Q: What does B3LYP-D4/C-PCM with no outer waters give for [Zn(C$_5$H$_7$O$_2$)$_2$(H$_2$O)$_2$] in aqueous solution (octahedral, singlet, ligand bound by 4 carbonyl O; ligand, in any protonation state: acetylacetonate)?
A: The shortest bond length from Zn to the ligand's carbonyl O is 2.040 Å, the longest bond length from Zn to the ligand's carbonyl O is 2.067 Å, the shortest Zn–O(aqua) bond length is 2.236 Å and the longest Zn–O(aqua) distance is 2.260 Å.